Calculated properties

crystal & symmetry & system & method & remark & result \\
\hline
Ti-doped In₂O₃ (Ia-3, 9.5×10²⁰ cm⁻³, 3.12% of In sites substituted) & - & neutral impurity under periodic boundary conditions, site surrounded by 6 O, site-symmetry group 2, cell held at the undoped r2SCAN lattice, without spin-orbit coupling & HSE06 on r2SCAN geometries & this method missed its lab check; another form is close in energy, and other methods may prefer it & Moss–Burstein shift from rigid-band filling of the pure host to the same electron concentration 1.213 eV; Drude effective mass of the dopant-free host with as many conduction electrons, modelled with rigid bands 0.375 m_0; ħω_p (unscreened, undoped host in the RBA, equal electron density) 1.87 eV \\
Si(100)-(2×1), with one Cl on each dimer atom & - & etch step (*Si)2(*SiCl)SiCl + HCl(g) → (*Si)2SiCl2 + *SiHCl (HCl breaking the Si-Si dimer bond; biaxially strained by -2%), 1.14 nm² cell & r2SCAN+rVV10 & - & Δμ_z per cell (TS − initial surface, z pointing out of the surface) -0.14 e Å; q_Hirshfeld(reacting Cl, TS) -0.20 e; q_Hirshfeld(reacting H, TS) -0.04 e; change in outward dipole moment per cell from the initial surface to the adsorbed products 0.01 e Å \\
Ir(111), with a quarter layer of O in fcc hollows (2×2) & - & Al atom (bonded to 3 C, and to O of the surface) of intact adsorbed AlEt3, coverage 0.98 per nm² & PBEsol ΔSCF on r2SCAN+rVV10 geometries & its lab check passed, but had no case like this; its calibration, in a metal, may not carry over; at best metastable, as a reacted form is lower & BE(Al 2p3/2) relative to the Fermi edge with single-line experimental calibration 71.55 eV \\
amorphous Al2O3 with 7.2 OH per nm² & - & reaction O-H* + MoOCl4 → O-MoOCl3* + HCl, 1.11 nm² cell, gas at 10 Pa & transition-state theory on rev-vdW-DF2//r2SCAN+rVV10 & this method missed its lab check on sticking probabilities; includes a surface proton's move; one patch of a glass that a learned potential made; other bonds change too; the slab has a lower form & log10 of the net rate per site in s⁻¹ at 150 °C, for this reaction in the absence of competing ones 4.2; log10 of the net rate per site in s⁻¹ at 250 °C, for this reaction in the absence of competing ones 4.2; log10 of the net rate per site in s⁻¹ at 350 °C, for this reaction in the absence of competing ones 4.1; log10 of the net rate per site in s⁻¹ at 450 °C, for this reaction in the absence of competing ones 4.1 \\
monoclinic HfO₂ & P2₁/c & iron-for-hafnium substitution (Fe_Hf), most stable configuration of each charge state & DD-r2SCAN & the spin is unsure; not checked against measurements & acceptor ionization energy (0/−1) 0.94 eV; shift per unit pressure of the (0/-1) defect level measured from the valence band edge, E_T − E_V 11 meV/GPa; pressure coefficient of the (0/-1) transition level relative to the conduction band, as depth below the CBM -3 meV/GPa \\
Pt2Ga3 & P-3m1 & r2SCAN structure & HSE06 + Boltzmann transport with a constant mean free path & not checked against measurements & transverse orbital magnetoresistance Δρ/ρ at Bλ = 100 T nm (averaged over three axes) 0.72 %; transverse orbital magnetoresistance Δρ/ρ at Bλ = 1000 T nm (averaged over three axes) 23 %; orbital contribution to the longitudinal magnetoresistance at Bλ = 100 T nm, averaged over x, y and z 0.37 %; orbital contribution to the longitudinal magnetoresistance at Bλ = 1000 T nm, averaged over x, y and z 9.1 % \\
YAlSi & Cmcm & at the r2SCAN equilibrium geometry, lattice constants ordered a < c < b & PBEsol + Boltzmann transport with a constant relaxation time & the same calculation in r2SCAN missed its lab check on Hall coefficients for a constant mean free path; the mean Hall coefficient's sign depends on the scattering that is assumed; so anisotropic that a polycrystal's value can lie far from the mean & ordinary Hall coefficient R_0 at 295 K in a weak field parallel to a (negative for electron-like carriers) -3.19 ×10⁻¹⁰ m³/C; ordinary R_H (B ∥ b, B → 0, 295 K) -3.32 ×10⁻¹⁰ m³/C; ordinary part of the weak-field Hall coefficient at 295 K for H//c (R_H < 0 if electron-like) 4.03 ×10⁻¹⁰ m³/C; orientation-averaged normal Hall coefficient at 295 K (low field, negative for n-type conduction) -0.829 ×10⁻¹⁰ m³/C \\
isolated slab with 6 metal-atom layers built from bulk ferroelectric Pca21 ZrO₂ in the (001) orientation & - & polarized along c, with Cl⁻ and H⁺ adsorbed on the positive and negative surfaces respectively, each at a coverage of 1 per 27 Å² & r2SCAN on r2SCAN+rVV10 geometries & not checked against measurements; rough, as the bare film leaves this phase & ΔE per surface charge pair added by HCl uptake, vs. the bare slab (negative if favorable) -1.564 eV \\
wurtzite GaN & P6₃mc & tin-for-gallium substitution (Sn_Ga), in the q = +1 charge state & PBEsol & - & on-site spring constant k_min of tin in the most compliant direction 23.3 eV/Å²; intermediate principal on-site spring constant k_mid of tin 25.0 eV/Å²; on-site force constant of Sn along the stiffest direction 25.0 eV/Å² \\
surface reaction PO(ads) → O(ads) + P(ads) on Rh(211) & - & - & r2SCAN+rVV10//rev-vdW-DF2 & not checked against measurements; the slab's lower magnetic state isn't used & reaction energy with each species adsorbed separately -0.03 eV \\
α-Si₃N₄ & - & hydrogen-for-nitrogen substitution (H_N), site 2a, first coordination shell 3 × Si, average site–Si distance 1.73 Å & DD-RSH-CAM & a charge may not be stable & acceptor ionization energy (0/−1) 4.94 eV; acceptor level (0/−1) below E_c 2.32 eV; double acceptor level (−1/−2) above E_v 4.97 eV; double acceptor level (−1/−2) below E_c 2.28 eV \\
reaction [Bi(H₂O)₈]³⁺ + C₂H₂N₃⁻ ⇌ [Bi(C₂H₃N₃)(OH)(H₂O)₄]²⁺ + 3 H₂O in aqueous solution & - & ligand, in any protonation state: 1,2,4-triazole & r2SCAN-D4/SMD//B3LYP-D4 with no outer waters & the same calculation in ωB97M-V/SMD missed its lab check; the method's mean absolute error on like measurements is 8.8 log units & log₁₀ K_bind (25 °C) 15.7 \\